According to HSE06 hybrid DFT, a Ge vacancy near the interface of SiO2 on Si0.5Ge0.5(001) strained to Si (9.0 Å into the Si0.5Ge0.5 from interface 2, at a site bonded to 2 Ge + 2 Si) (remark: one site in one model; one charge is only metastable; the defect moves or rebonds away from this site; this method missed its lab check) has an Et − Ev (-3/-4), Si0.5Ge0.5 of 1.27 eV, a conduction band minimum of Si0.5Ge0.5 minus the (-3/-4) charge transition level of -0.54 eV, a thermodynamic transition level ε(-3/-4) relative to the valence band maximum of amorphous SiO2 of 5.97 eV and an EC − Et (-3/-4, a-SiO2) of 1.50 eV.